Calculated properties

Ruddlesden-Popper SrLa2Al2O7 [I4/mmm] / HSE06 / computed band gap: 4.38 eV
V2GaAl5 [P-4m2] / r2SCAN / computed band gap: 0.00 eV
Hf2PbBaS6 [Pmn21, no. 31] / HSE06 / computed band gap: 1.87 eV
lithium yttrium bromide [C2/m, no. 12] / HSE06 / computed band gap: 5.24 eV
NbTaCa2N4 [R-3m, no. 166] / r2SCAN+rVV10 / computed band gap: 0.00 eV
Fe2YB2 [I4/mmm, no. 139] / r2SCAN / computed band gap: 0.00 eV
SnNb6Sb [Pm-3, no. 200] / r2SCAN / computed band gap: 0.00 eV
germylene [Cmcm, no. 63] / r2SCAN+rVV10 / computed band gap: 2.75 eV
CaTl2Se2 [R-3m, no. 166] / DD-r2SCANH with spin-orbit coupling / computed band gap: 1.58 eV
CsRbPb2F6 [R3] / HSE06 / computed band gap: 5.00 eV
HoThSbO2 [P4/nmm] / r2SCAN (remark: 4f levels left out) / computed band gap: 0.51 eV
Sb3S4Cl [P21, no. 4] / HSE06 / computed band gap: 1.79 eV
CaMgSn2P4 [I-4] / HSE06 / computed band gap: 1.94 eV
VTi2CaNaSiO10 [P1, no. 1] / r2SCANh / computed band gap: 4.15 eV
AlNaTe2 [Pna21, no. 33] / DD-RSH-CAM with spin-orbit coupling / computed band gap: 3.24 eV
Li3NbO4 [P21/m] / r2SCAN+rVV10 / computed band gap: 3.72 eV
HgBeCl3 [C2/m] / HSE06 / computed band gap: 4.20 eV
Rb2SrGeO4 [P21/m] / HSE06 / computed band gap: 4.80 eV
CdCsP [P63/mmc, no. 194] / HSE06 / computed band gap: 0.96 eV
PtTiO4 [I41md] / DD-r2SCANH with spin-orbit coupling / computed band gap: 2.14 eV
KSi2N3 [C2/c, no. 15] / HSE06 / computed band gap: 5.17 eV
zirconia [Pca21, no. 29] / DD-r2SCANH with spin-orbit coupling / computed band gap: 6.15 eV; vs measured: ZrO2 (monoclinic, P21/c): band gap 5.83 eV (direct)
Ba2Mn2OSe2F2 [I4/mmm] / r2SCAN / computed band gap: 1.49 eV
SrTlI3 [R-3, no. 148] / HSE06 / computed band gap: 4.04 eV